First-principles data

- CsZnPO₄ (space group Pna2₁, #33): DFT-r2SCAN density 4.14 g/cm³, energy above competing phases -70 meV/atom, cohesive energy 4.73 eV/atom
- Na₃GdF₆ (sodium gadolinium fluoride) (space group R3̄, #148): r²SCAN+rVV10 density 3.72 g/cm³, energy above competing phases 107 meV/atom, cohesive energy 4.79 eV/atom